formula; system; method; remark; stable charge state across the In0.5Ga0.5As band gap [e]
As DB (neighbors: 2 Ga, 1 In) with H added, close to the interface between Al2O3 and In0.5Ga0.5As(110); lower In0.5Ga0.5As (110) face against Al2O3, interface 2, 1.0 Å into In0.5Ga0.5As; DFT-r2SCAN; "one site in one model; shallow levels aren't counted; a lower structure may be missing"; 0.00